r2SCAN+rVV10 predicts that a surface Ge atom (bonded to 3 Ge, and to F of the adsorbate; 0.1 Å below the adsorbate-free surface's top heavy atom) beside reacted F2 (split into HF (with H from the slab, with no bond to the surface) and F (on Ge)) on 2×1-reconstructed Ge(100) slab with both atoms of every dimer singly H-terminated (coverage 0.78 × 10¹⁴ cm⁻²) (remark: other products may be lower) has a length of the shortest germanium–germanium bond of 2.44 Å, a Ge-Ge bond length (max) of 2.50 Å and a Ge(surface)-F(adsorbate) bond distance of 1.81 Å.